{"formula": "ordinary bond between two As atoms in the near-interface region of Al2O3 on (001)-oriented, As-terminated In0.5Ga0.5As", "case": "1.2 Å into the In0.5Ga0.5As from interface 1, the upper As-terminated (001) face of In0.5Ga0.5As against Al2O3, total charge 0, reaction: among the atoms of As-As + HCl, a step that breaks As-As and As-H and forms As-As and As-H", "xc": "RPBE", "remark": "one path at one site in one model; a more direct path may be much lower; not checked against measurements", "ETS relative to neutral site + HCl(g) [eV]": 1.61}